First-principles data

[GGA-PBEsol] TaPt (P4/nmm): E_form = -0.62 eV atom⁻¹
[PBEsol+U] alpha-SrUO4 (remark: without LO-TO splitting): highest Γ-point phonon frequency = 685 1/cm
[HSE] HfRuTi2N2 (Pm): E_form = -1.04 eV atom⁻¹
[SevenNet-l3i5+D3(BJ) (machine-learned potential)] H8N2IBr (P4mm): atomic volume = 12.2 Å^3/atom
[r²SCAN] YPd6Si (P4/mmm): volumetric mass density = 9.985 g/cc, mean nearest-neighbour distance = 2.708 Å, cell parameter a = 4.039 Å, lattice parameter c = 7.701 Å, average distance from the Si site to its 12 nearest neighbors = 2.725 Å
[r²SCAN] Ta3W2N5 (P-6m2), keeping the Ta3Nb2N5 lattice: DOS within ~0.2 eV of EF = 0.352 states/eV per atom
[PET-MAD-S 1.6 (machine-learned potential)] Na2LiInBrCl5 (P1): E_form = -1.78 eV atom⁻¹
[LDA] AlGa5Te6 (Cm): atomic volume = 29.2 Å^3/atom
[GGA-PBEsol] CdSnSSe (P-6m2): c44 = 15.24 GPa, Poisson's ratio (Voigt–Reuss–Hill average) = 0.369, polycrystalline longitudinal sound velocity = 3.850 km s⁻¹, shear sound speed (polycrystalline) = 1.754 km s⁻¹, Debye characteristic temperature from elastic data = 206.0 K
[GGA-PBEsol] Ag3SiF7 (Cm): lowest zone-center optical phonon frequency (negative if imaginary) = 33.50 1/cm
[HSE] Ba3Sb2O8 (R-3m), +1.2% biaxial strain in the (0001) plane: computed E_gap = 4.68 eV
[HSE] ScHfNi (P4/nmm): DOS within ~0.2 eV of EF = 0.699 states/eV per atom